DFT results

We ran PET-OMAD-S (machine-learned potential) on a neutral Sc monovacancy (5-fold site) in rhombohedral Sc3Pd2 [R-3] (Sc-rich limit, 30-atom supercell) and found that its defect formation enthalpy ΔHf is 2.29 eV. When a neutral Cl-on-Cu antisite (4-fold site) in tetragonal RbCuCl3 [I4/mmm] (30 atoms per supercell, pure elements as reference) is calculated with optPBE-vdW (remark: doubtful: it includes the strain energy of another functional's geometry), the defect formation enthalpy ΔHf is 2.20 eV. We ran DFT (LDA) on a neutral Se monovacancy (site 2 of 3) in trigonal Ta2Mo2S5Se3 [P3m1] (48 atoms per supercell, pure elements as reference) (remark: doubtful: it includes the strain energy of another functional's geometry) and found that its defect formation enthalpy ΔHf is 3.37 eV. When a neutral O monovacancy (site 10 of 14) in alpha-Y2Si2O7 (44 atoms per supercell, pure elements as reference) is calculated with DFT-r2SCAN, the defect formation enthalpy ΔHf is 6.23 eV. When a neutral O interstitial in InAl5P2Sb4 [P1] (36-atom cell, from the pure elements) is calculated with r2SCAN+D3(BJ)-ATM (remark: doubtful: it includes the strain energy of another functional's geometry), the defect formation enthalpy ΔHf is -2.91 eV. We ran DFT-r2SCAN on a neutral Nb monovacancy (site 2 of 6) in orthorhombic Nb14WRh [Cmmm] (32 atoms per supercell, pure elements as reference) and found that its defect formation enthalpy ΔHf is 3.04 eV. We ran DFT (LDA) on a neutral Li monovacancy (next to 4 Li and 4 Mg) in cubic Li2MgSi [F-43m] (64 atoms per supercell, pure elements as reference) (remark: doubtful: it includes the strain energy of another functional's geometry) and found that its defect formation enthalpy ΔHf is 0.14 eV. When a neutral Ga-on-Al antisite in triclinic Y8GaAl2 [P-1] (33 atoms per supercell, pure elements as reference) is calculated with DFT-r2SCAN, the defect formation enthalpy ΔHf is -0.47 eV.